| formula | symmetry | method | volume [Å³ per atom] |
|---|---|---|---|
| YHfRe4 | P63mc | DFT-r2SCAN | 17.8 |